DFT results

At the B3PW91 level, ZrSnO4 (space group I-4m2) shows a computed band gap of 5.18 eV.

At the HSEsol level, Hf4W (space group I4/m) shows a computed band gap of 0.00 eV.

According to r²SCAN, BeZnTe2 (space group P-4m2) (-0.8% uniaxial strain along [110]) has a computed band gap of 2.01 eV.

Experiment gives KTa0.5Nb0.5O3 (alloy) a band gap of 3.6 eV. At the r²SCAN level, K2TaNbO6 (space group #44) shows a computed band gap of 2.51 eV.

According to r2SCAN+SOC, V4MoW3 (space group #69) has a computed band gap of 0.00 eV.

Measurements on AlSb (F-43m) find a band gap of 1.62 eV (zincblende). According to HSE06, AlSb has a computed band gap of 1.77 eV.

According to HSE06, Ba2TiSnSe6 (space group #225) has a computed band gap of 0.00 eV.

According to HSE06, Sc2Ti3N4 (space group P-3m1) (on the lattice of Sc2Hf3N4) has a computed band gap of 0.00 eV.

According to MVS, BaRh2Zn3 (space group #191) has a computed band gap of 0.00 eV.

Measurements on unstrained Mg2SiO4 (forsterite, Pnma) find a band gap of 8.8 eV (298 K, approximate value). According to evGW0@r2SCAN, Mg2SiO4 (space group #164) (+1.5% biaxial strain in the (0001) plane, other dimensions held) has a computed band gap of 7.86 eV.

At the DD-RSH-CAM level, RhAsSe (space group #198) (at 20 GPa) shows a computed band gap of 1.57 eV.

At the WC level, Mg2Pd (space group #140) shows a computed band gap of 0.00 eV.

According to GGA-PBEsol, ScTeSe (space group #8) has a computed band gap of 0.00 eV.

According to HSE12s, TaCoNi2 (space group #69) has a computed band gap of 0.00 eV.

According to HISS, Li2CdSnTeSe3 (space group #8) has a computed band gap of 2.26 eV.

According to HSE06, Ca2N2S (space group #15) (+0.8% uniaxial strain along [010]) (remark: doubtful) has a computed band gap of 0.21 eV.